Calculated properties

LAK on r²SCAN geometries predicts that a Ga atom (bonded to 4 O; 3.18 Å from the defect) at an O vacancy holding two H (charge +2; as one H on metal and a hydroxyl; the missing O was bonded to 2 Ga and 1 Zn; nearest metals Ga at 1.8 Å, Ga at 1.9 Å, Zn at 3.2 Å, Ga at 3.4 Å and Ga at 3.5 Å) in amorphous Ga-Zn oxide (Ga:Zn = 2:1) (remark: such values missed their lab check; a learned potential made the glass) has a ⁷¹Ga quadrupole coupling C_Q (eQV_zz/h) of 23.1 MHz.
HSE06 on r²SCAN geometries gives a Ga atom (bonded to 5 O; 2.70 Å from the defect) at interstitial H (charge -1; as a hydroxyl; nearest metals Ga at 2.4 Å, Ga at 2.5 Å, Ga at 2.7 Å, Ga at 2.9 Å and Ga at 3.2 Å) in amorphous Ga2O3 (remark: such values missed their lab check; a learned potential made the glass; metals trap two of the electrons; includes a lasting rearrangement of the glass) a ⁷¹Ga quadrupole coupling C_Q (eQV_zz/h) of 19.7 MHz.
DFT (r2SCAN) predicts that a Ga atom (bonded to 4 O at 1.81 to 1.88 Å) (the lower in coupling of 2 such) in amorphous indium gallium oxide with an atomic In:Ga ratio of 1:5 (pristine structure from quench run 6) (remark: such values missed their lab check; a learned potential made the glass; the sign means little, as η is near 1) has a ⁷¹Ga quadrupole coupling C_Q (eQV_zz/h) of -12.0 MHz and an asymmetry parameter η of the electric field gradient tensor of 0.96.
LAK on r²SCAN geometries predicts that a Ga atom (bonded to 4 O; 2.84 Å from the defect) at interstitial H (charge -1; as H on metal; nearest metals Ga at 1.6 Å, Zn at 1.8 Å, Ga at 2.8 Å, Ga at 2.9 Å and Ga at 3.0 Å) in non-crystalline In–Ga–Zn oxide with [In]:[Ga]:[Zn] = 1:4:1 (remark: such values missed their lab check; a learned potential made the glass; usually not the lowest form at this charge) has a ⁷¹Ga quadrupole coupling C_Q (eQV_zz/h) of -22.9 MHz.